DFT results

formula; case; functional; quadrupole coupling eQVzz/h of ¹⁴N [MHz]; net spin on the atom (in its Voronoi cell) [electrons]
beta-Si3N4; chromium at the silicon position (CrSi), charge 0, spin 1, about Cs symmetry, nucleus: N with 2 Si at 1.73 Å and 1 Cr at 1.83 Å, 1.83 Å from the atom with the most spin; r²SCAN on HSE06 geometries; -1.49; 0.021